First-principles data

crystal & space group & system & theory & result \\
\hline
VSn & R-3m & - & PBEsol & in-plane ρλ product 10.84 10⁻¹⁶ Ω m²; (ρλ)_c 7.023 10⁻¹⁶ Ω m²; relative energy vs. the P6/mmm polymorph 358.8 meV/atom \\
rhombohedral BaCuInSn & R3m & using the BaPdInSn cell parameters & r2SCAN & in-plane ρλ product 28.84 10⁻¹⁶ Ω m²; (ρλ)_c 60.02 10⁻¹⁶ Ω m² \\
tetragonal Ti$_2$ZnGa & P4/mmm & - & r2SCAN & in-plane ρλ product 8.615 10⁻¹⁶ Ω m²; (ρλ)_c 17.31 10⁻¹⁶ Ω m² \\
AgIrZn2 & I-4m2 & on the lattice of MgIrZn2 & PBEsol & in-plane ρλ product 12.38 10⁻¹⁶ Ω m²; (ρλ)_c 7.775 10⁻¹⁶ Ω m² \\
trigonal YTiZr & P3m1 & using the YScZr cell parameters & PBEsol & in-plane ρλ product 9.972 10⁻¹⁶ Ω m²; (ρλ)_c 13.01 10⁻¹⁶ Ω m² \\
CsCl-type RuAl & - & uniaxial strain ε = -1.2% along [001] & TASK & in-plane ρλ product 5.563 10⁻¹⁶ Ω m²; (ρλ)_c 5.301 10⁻¹⁶ Ω m² \\
Pd2CuIn & P4/mmm & - & r2SCAN & in-plane ρλ product 21.73 10⁻¹⁶ Ω m²; (ρλ)_c 12.27 10⁻¹⁶ Ω m² \\
Sc2PdCu & P4/mmm & on the lattice of Sc2PdAg & PBEsol & in-plane ρλ product 8.066 10⁻¹⁶ Ω m²; (ρλ)_c 9.404 10⁻¹⁶ Ω m² \\
trigonal RhAg & P$\bar{3}$m1 & - & r2SCAN & in-plane ρλ product 7.300 10⁻¹⁶ Ω m²; (ρλ)_c 12.40 10⁻¹⁶ Ω m² \\
tetragonal Ca$_2$PtAu & P4/mmm & - & PBEsol & in-plane ρλ product 12.42 10⁻¹⁶ Ω m²; (ρλ)_c 13.87 10⁻¹⁶ Ω m²; Poisson's ratio (Voigt–Reuss–Hill average) 0.309; aggregate compressional wave velocity V$_P$ 3.400 km/s; isotropic aggregate V$_S$ 1.787 km/s; Debye temperature Θ$_D$ from the average sound velocity 213.9 K \\
rhombohedral YScSe$_2$ & R3m & - & PBEsol & in-plane ρλ product 39.22 10⁻¹⁶ Ω m²; (ρλ)_c 57.18 10⁻¹⁶ Ω m²; Poisson's ratio (Voigt–Reuss–Hill average) 0.260; aggregate compressional wave velocity V$_P$ 5.230 km/s; isotropic aggregate V$_S$ 2.979 km/s; Debye temperature Θ$_D$ from the average sound velocity 354.8 K \\
rhombohedral Ti$_2$BTe & R$\bar{3}$m & - & r2SCAN & in-plane ρλ product 9.724 10⁻¹⁶ Ω m²; (ρλ)_c 57.72 10⁻¹⁶ Ω m² \\
trigonal PtRh$_2$ & P$\bar{3}$m1 & - & PBEsol & in-plane ρλ product 3.450 10⁻¹⁶ Ω m²; (ρλ)_c 4.161 10⁻¹⁶ Ω m² \\
tetragonal Mo$_2$Ru & I4/mmm & - & BEEF-vdW & in-plane ρλ product 4.582 10⁻¹⁶ Ω m²; (ρλ)_c 6.430 10⁻¹⁶ Ω m² \\
tetragonal Ru$_2$GaP & P4/mmm & using the Ru$_2$AlP cell parameters & r2SCAN & in-plane ρλ product 10.97 10⁻¹⁶ Ω m²; (ρλ)_c 17.56 10⁻¹⁶ Ω m² \\
trigonal CaScCu$_2$Ga$_2$ & P$\bar{3}$m1 & - & PBEsol & in-plane ρλ product 13.90 10⁻¹⁶ Ω m²; (ρλ)_c 17.34 10⁻¹⁶ Ω m²; Poisson's ratio (Voigt–Reuss–Hill average) 0.231; aggregate compressional wave velocity V$_P$ 5.003 km/s; isotropic aggregate V$_S$ 2.958 km/s; Debye temperature Θ$_D$ from the average sound velocity 372.3 K \\
tetragonal Ti$_2$VZn & P4/mmm & - & r2SCAN & in-plane ρλ product 7.168 10⁻¹⁶ Ω m²; (ρλ)_c 14.99 10⁻¹⁶ Ω m² \\
TaPdCu & P-6m2 & on the lattice of TaNiCu & PBEsol & in-plane ρλ product 8.869 10⁻¹⁶ Ω m²; (ρλ)_c 5.632 10⁻¹⁶ Ω m² \\
tetragonal ScZn$_2$Si & P4/mmm & - & r2SCAN & in-plane ρλ product 12.05 10⁻¹⁶ Ω m²; (ρλ)_c 16.65 10⁻¹⁶ Ω m² \\
tetragonal AgCuAl$_2$ & I$\bar{4}$m2 & using the AgCuZn$_2$ cell parameters & r2SCAN & in-plane ρλ product 8.132 10⁻¹⁶ Ω m²; (ρλ)_c 10.38 10⁻¹⁶ Ω m² \\
tetragonal LaScCuSi$_2$ & I$\bar{4}$m2 & - & PBEsol & in-plane ρλ product 28.95 10⁻¹⁶ Ω m²; (ρλ)_c 14.26 10⁻¹⁶ Ω m²; Poisson's ratio (Voigt–Reuss–Hill average) 0.268; aggregate compressional wave velocity V$_P$ 5.550 km/s; isotropic aggregate V$_S$ 3.124 km/s; Debye temperature Θ$_D$ from the average sound velocity 385.9 K \\
hexagonal BaNi$_3$Ga$_2$ & P6/mmm & - & PBEsol & in-plane ρλ product 33.34 10⁻¹⁶ Ω m²; (ρλ)_c 7.895 10⁻¹⁶ Ω m²; Poisson's ratio (Voigt–Reuss–Hill average) 0.296; aggregate compressional wave velocity V$_P$ 4.653 km/s; isotropic aggregate V$_S$ 2.504 km/s; Debye temperature Θ$_D$ from the average sound velocity 329.9 K \\
tetragonal TaRu & P4/nmm & - & PBEsol & in-plane ρλ product 7.808 10⁻¹⁶ Ω m²; (ρλ)_c 17.37 10⁻¹⁶ Ω m² \\
rhombohedral TaTiCN & R3m & - & PBEsol & in-plane ρλ product 7.006 10⁻¹⁶ Ω m²; (ρλ)_c 12.49 10⁻¹⁶ Ω m² \\
trigonal SrLaPt$_2$As$_2$ & P$\bar{3}$m1 & - & PBEsol & in-plane ρλ product 18.79 10⁻¹⁶ Ω m²; (ρλ)_c 855.6 10⁻¹⁶ Ω m²; Poisson's ratio (Voigt–Reuss–Hill average) 0.311; aggregate compressional wave velocity V$_P$ 3.947 km/s; isotropic aggregate V$_S$ 2.066 km/s; Debye temperature Θ$_D$ from the average sound velocity 243.8 K \\
tetragonal Sr$_2$LaNi & P4mm & using the Ca$_2$LaNi cell parameters & r2SCAN & in-plane ρλ product 18.34 10⁻¹⁶ Ω m²; (ρλ)_c 27.59 10⁻¹⁶ Ω m² \\
tetragonal TaIr$_2$Cu & P4/mmm & - & SG4 & in-plane ρλ product 24.78 10⁻¹⁶ Ω m²; (ρλ)_c 29.06 10⁻¹⁶ Ω m² \\
tetragonal V$_3$Al & P4/mmm & - & r2SCAN & in-plane ρλ product 9.914 10⁻¹⁶ Ω m²; (ρλ)_c 25.36 10⁻¹⁶ Ω m² \\
rhombohedral AlGa & R$\bar{3}$m & - & r2SCAN & in-plane ρλ product 5.123 10⁻¹⁶ Ω m² \\
hexagonal ZrTiN$_2$ & P$\bar{6}$m2 & - & r2SCAN+D3(BJ)-ATM & in-plane ρλ product 23.97 10⁻¹⁶ Ω m²; (ρλ)_c 8.101 10⁻¹⁶ Ω m² \\
tetragonal Mg$_2$GeSn & I4/mmm & - & PBEsol & in-plane ρλ product 6.731 10⁻¹⁶ Ω m²; (ρλ)_c 10.29 10⁻¹⁶ Ω m²; Poisson's ratio (Voigt–Reuss–Hill average) 0.399 \\
tetragonal Cu$_3$Zn & P4/mmm & - & r2SCAN & in-plane ρλ product 6.929 10⁻¹⁶ Ω m²; (ρλ)_c 7.675 10⁻¹⁶ Ω m² \\